Calculations on Co7RhNi2 (P3m1, trigonal) with GGA-PBEsol yield a volume of 10.8 A^3/atom.

Calculations on CaCrO2 (P4/mmm, tetragonal) with r²SCAN (remark: not the ground state) yield a density of 4.220 g/cm^3, an average nearest-neighbour interatomic distance of 2.104 Å, a lattice parameter along the a axis of 3.928 Å, a unit-cell edge length c of 3.164 Å and a Cr-site bond length averaged over the 4 nearest neighbours of 1.964 Å.

Calculations on In4Al2P3Sb2As (R3, rhombohedral) with evGW@r²SCAN yield a calculated minimum direct energy gap of 0.507 eV.

With rMS-RPBEl, we obtain for CoRhNi4Zn2C2 (I4/mmm, tetragonal) a density of states within about 0.2 eV of the Fermi energy of 0.669 states/eV per atom.

With r²SCAN+D3(BJ), we obtain for bismuth monotelluride (BiTe) (Fm-3m, cubic) a density of states within about 0.4 eV of the Fermi energy of 0.756 states/eV per atom.

Calculations on Li2Ti7Nb6O30 (P3) (-1.5% uniaxial strain along [1-100]) with HSE yield a calculated band gap of 3.99 eV.

With HSE, we obtain for ordered Sr0.5Ca0.5CrO4 (I-4m2, tetragonal) a lattice parameter along the a axis of 7.423 Å, a unit-cell edge length c of 6.385 Å, a density of 3.395 g/cm^3 and an average nearest-neighbour interatomic distance of 1.771 Å.

Calculations on Ca2Pd2Zn (Immm, orthorhombic) with GGA-PBEsol (remark: without LO-TO splitting) yield a highest-frequency Γ mode without LO–TO splitting of 212 cm^-1.